First-principles data

Within r2SCAN with half a core hole, an O atom (neighbours Zn at 1.92 Å (which has 4 O), In at 2.05 Å (5 O), In at 2.12 Å (5 O); 2.47 Å from the defect) at an O vacancy (charge +2; the missing O was bonded to 3 In; nearest metals In at 2.2 Å, In at 2.4 Å, In at 2.7 Å, Zn at 2.9 Å and In at 3.4 Å) in amorphous In-Zn oxide (In:Zn = 5:1) (1 eV broadening, energy scale calibrated to ZnO's measured peak) (remark: not checked against measurements; a learned potential made the glass) is found to have a cross section at the 1st of 3 maxima in the O K-edge NEXAFS spectrum of 0.98 Mb, an O K-edge absorption cross section at the 2nd of 3 peaks of 0.60 Mb and an O K-edge XAS peak height (absolute cross section, 3rd of 3 peaks) of 0.61 Mb. A vacancy–H defect pair (V_O–H_i) in ordered Hf0.5Zr0.5O2 (Pc) (on the O sublattice with 1 Hf and 2 Zr neighbours, average bond length 2.11 Å, total magnetization 0 μB for q = -1 and 1 μB for q = -2, in a metastable structure at q = -1) was studied in r²SCAN (remark: such energies were too low in their lab check), where its E_opt (vertical), electron photoionization to the conduction band from charge -2 equals 1.16 eV. Within HSE, NO on S's site in free-standing monolayer 1T-SnS2 (remark: not checked against measurements) is found to have a formation energy when neutral (from N2 gas, O2 gas and α-S) of 1.14 eV. Within r2SCAN on HSE06 geometries, Sn on Ga's site next to a vacancy of Ga in beta-Ga2O3 (C2/m) (charge 0, spin 1, on the Ga site with 4 O at a mean 1.84 Å and the Ga site with 4 O at a mean 1.84 Å, about C2h symmetry, nucleus: Ga with 4 O at 1.83 to 1.88 Å, 3.27 Å from the atom with the most spin, mean of 4 alike) (remark: the isotropic part lacks core polarization; in a test radical the isotropic part was over 25% off the all-electron value) is found to have an isotropic hyperfine parameter a(⁶⁹Ga) of -1.66 MHz and a b(⁶⁹Ga) (axial hf term, A∥ = a + 2b) of 0.20 MHz.